First-principles data

Compound & Symmetry & Theory & Colour parameter L* & Color coordinate a* & CIELAB b* & CIELAB chroma C* \\
\hline
GaPtCa2 & R3m & r2SCAN+rVV10 & 79 & 2 & 16 & 16 \\
CuAu3Al2 & C2/m & r²SCAN & 83 & 1 & 2 & 3 \\
PdAgAu6 & P4/mmm & r²SCAN & 81 & 3 & 7 & 7 \\
Mo5Nb6Ge & Immm & r²SCAN & 82 & 0.00 & 3 & 3 \\
Sr2Mg3ZnSn4 & P-4m2 & r²SCAN & 77 & -3 & -7 & 7 \\
AlPtZr & P-62c & r²SCAN & 81 & -4 & 6 & 7 \\
Hg2Na3 & P42/mnm & r²SCAN & 88 & -6 & 26 & 27 \\
NbMo2 & I4/mmm & r²SCAN & 80 & 0.00 & -2 & 2 \\
ZrScPTe & R3m & r²SCAN & 68 & 1 & 0.00 & 1 \\
SnTaRu2 & I4/mmm & r²SCAN & 77 & -1 & -4 & 5 \\
Zr2GeSi & P21/m & r²SCAN & 75 & 0.00 & 2 & 2 \\
Ga4InZn3Ba2 & P-4m2 & r²SCAN & 78 & 2 & -2 & 2 \\
Mo13Nb3 & Pm-3m & r²SCAN & 82 & 0.00 & 0.00 & 0.00 \\
ReV4 & R-3m & r²SCAN & 79 & 0.00 & 1 & 1 \\
RuPtAl2 & Fm-3m & r²SCAN & 72 & 3 & 4 & 4 \\
ReTiSi & P-62m & r²SCAN & 81 & -1 & 3 & 3 \\
SnZr4S8 & R-3m & r²SCAN & 61 & -4 & -10 & 10 \\
Al16Pt9Ca2 & Immm & r²SCAN & 77 & 6 & 10 & 12 \\
Ga4Pd2Ba3 & P-6m2 & r²SCAN & 75 & 2 & 12 & 12 \\
HfCrMn & Imma & r²SCAN & 78 & 0.00 & 0.00 & 0.00 \\
Ir5Rh & Cmmm & r²SCAN & 90 & 0.00 & -1 & 1 \\
Pd2PtIn & Pmmn & r²SCAN & 81 & 0.00 & 5 & 5 \\
Bi9I2 & P21/m & r2SCAN+rVV10 & 80 & 0.00 & -6 & 6 \\
La2Ge3 & Immm & r²SCAN & 78 & 1 & 1 & 1 \\
Y8CAs4S3 & R-3m & r²SCAN & 60 & -2 & 0.00 & 2 \\
ZrYAs & P4/nmm & r²SCAN & 69 & 1 & -1 & 1 \\
Sn2Au15Sr2 & R-3m & r²SCAN & 81 & 4 & 7 & 8 \\
Ag3LaCa2 & Cmmm & r²SCAN & 75 & 1 & 1 & 2 \\
Al2Zn2AgCu2 & C2/m & r²SCAN & 89 & -1 & 4 & 4 \\
Mo3RbS3 & P63/m & r²SCAN & 66 & 0.00 & -10 & 10 \\
Ga2InNi9 & P4/mmm & r²SCAN & 86 & -4 & 9 & 10 \\
V2CS & R-3m & r²SCAN & 76 & -1 & 7 & 7 \\